Calculated properties

Calculations on hexagonal Sc3Zr [P-6m2] with r2SCAN meta-GGA yield an average Bader volume of Sc of 20.7 Å^3 and an average Bader volume of Zr of 34.5 Å^3.
With r2SCAN meta-GGA, we obtain for TaPt5Zn4 [P4/mmm] an average Bader volume of Ta of 13.0 Å^3, an average Bader volume of Pt of 18.4 Å^3 and an average Bader volume of Zn of 10.2 Å^3.
With r2SCAN+rVV10, we obtain for SrMgAsBr [R-3m] an average Bader volume of Sr of 19.5 Å^3, an average Bader volume of Mg of 7.0 Å^3, an average Bader volume of As of 45.7 Å^3 and an average Bader volume of Br of 42.5 Å^3.
With r2SCAN meta-GGA, we obtain for Sc3ZrP3 [P213] an average Bader volume of Sc of 11.1 Å^3, an average Bader volume of Zr of 15.1 Å^3 and an average Bader volume of P of 25.4 Å^3.
Calculations on orthorhombic HfSe2Cl12 [Fdd2] with r2SCAN+rVV10 yield an average Bader volume of Hf of 11.4 Å^3, an average Bader volume of Se of 14.3 Å^3 and an average Bader volume of Cl of 29.4 Å^3.
Calculations on KCe3S6 [P21/m] with r2SCAN+rVV10 yield an average Bader volume of K of 21.7 Å^3, an average Bader volume of Ce of 18.9 Å^3 and an average Bader volume of S of 30.3 Å^3.
Calculations on tetragonal LaGa5 [I4/mmm] with r2SCAN meta-GGA yield an average Bader volume of La of 23.3 Å^3 and an average Bader volume of Ga of 19.8 Å^3.
With r2SCAN meta-GGA, we obtain for CaCr2P2 [I4/mmm] an average Bader volume of Ca of 13.7 Å^3, an average Bader volume of Cr of 12.1 Å^3 and an average Bader volume of P of 24.3 Å^3.
Calculations on tetragonal SrPd3Ga4 [P4/mmm] with r2SCAN meta-GGA yield an average Bader volume of Sr of 18.8 Å^3, an average Bader volume of Pd of 22.9 Å^3 and an average Bader volume of Ga of 16.4 Å^3.
With r2SCAN meta-GGA, we obtain for Pu2Ni2Sn [P4/mbm] an average Bader volume of Pu of 20.8 Å^3, an average Bader volume of Ni of 16.3 Å^3 and an average Bader volume of Sn of 24.9 Å^3.
Calculations on orthorhombic Y2NiZn [Amm2] with r2SCAN meta-GGA yield an average Bader volume of Y of 17.9 Å^3, an average Bader volume of Ni of 25.9 Å^3 and an average Bader volume of Zn of 25.2 Å^3.
With r2SCAN meta-GGA, we obtain for hexagonal La2RuIn3 [P6_3/mmc] an average Bader volume of La of 24.0 Å^3, an average Bader volume of Ru of 25.1 Å^3 and an average Bader volume of In of 24.5 Å^3.
Calculations on Ca2AlSi [Amm2] with r2SCAN meta-GGA yield an average Bader volume of Ca of 15.9 Å^3, an average Bader volume of Al of 30.2 Å^3 and an average Bader volume of Si of 42.1 Å^3.
Calculations on trigonal Ta10Ge7 [P-31m] with r2SCAN meta-GGA yield an average Bader volume of Ta of 15.4 Å^3 and an average Bader volume of Ge of 18.0 Å^3.
Calculations on monoclinic Gd4VO4Se4 [C2/m] with r2SCAN meta-GGA yield an average Bader volume of Gd of 15.6 Å^3, an average Bader volume of V of 9.0 Å^3, an average Bader volume of O of 12.0 Å^3 and an average Bader volume of Se of 33.4 Å^3.
With r2SCAN+rVV10, we obtain for Au4GeBi5 [C2/m] an average Bader volume of Au of 23.3 Å^3, an average Bader volume of Ge of 15.7 Å^3 and an average Bader volume of Bi of 29.2 Å^3.
Calculations on orthorhombic Ba4RhGa3 [Pmm2] with r2SCAN meta-GGA yield an average Bader volume of Ba of 33.2 Å^3, an average Bader volume of Rh of 35.7 Å^3 and an average Bader volume of Ga of 33.8 Å^3.
Calculations on monoclinic Zr2CoNi [P2_1/m] with r2SCAN meta-GGA yield an average Bader volume of Zr of 14.6 Å^3, an average Bader volume of Co of 18.2 Å^3 and an average Bader volume of Ni of 18.0 Å^3.
Calculations on rhombohedral KTi2V3O12 [R-3c] with r2SCAN meta-GGA yield an average Bader volume of K of 21.2 Å^3, an average Bader volume of Ti of 6.8 Å^3, an average Bader volume of V of 7.7 Å^3 and an average Bader volume of O of 17.0 Å^3.
Calculations on hexagonal MgRh6GeAs3 [P-6m2] with r2SCAN meta-GGA yield an average Bader volume of Mg of 6.3 Å^3, an average Bader volume of Rh of 16.5 Å^3, an average Bader volume of Ge of 11.8 Å^3 and an average Bader volume of As of 16.3 Å^3.
Calculations on Y2ScZr [P4mm] with r2SCAN meta-GGA yield an average Bader volume of Y of 28.3 Å^3, an average Bader volume of Sc of 20.0 Å^3 and an average Bader volume of Zr of 36.7 Å^3.
Calculations on trigonal HfNb3Al2C2 [P3m1] with r2SCAN meta-GGA yield an average Bader volume of Hf of 13.8 Å^3, an average Bader volume of Nb of 14.8 Å^3, an average Bader volume of Al of 19.2 Å^3 and an average Bader volume of C of 11.6 Å^3.
With r2SCAN meta-GGA, we obtain for Y2VPd9 [P4/mmm] an average Bader volume of Y of 13.1 Å^3, an average Bader volume of V of 10.3 Å^3 and an average Bader volume of Pd of 17.6 Å^3.
With r2SCAN meta-GGA, we obtain for cubic CaMg3 [Fm-3m] an average Bader volume of Ca of 16.9 Å^3 and an average Bader volume of Mg of 29.0 Å^3.